Computed values

We ran DFT (PBEsol) on the potassium magnesium zinc fluoride K2MgZnF6 (space group Fm-3m, #225) (remark: doubtful) and found that its hole effective mass m_h* harmonically averaged over directions is 4.600 m_e. We ran HSE06 hybrid DFT on Zr2RuGe (space group P21/m) (on the lattice of Zr2CoGe) and found that its density of states within about 0.2 eV of the Fermi energy is 0.464 states/eV per atom.